DFT-PBEsol predicts that the (100) face of Pd5Ag7 (C2/m) (19.3 Å slab) has a work function of 4.97 eV.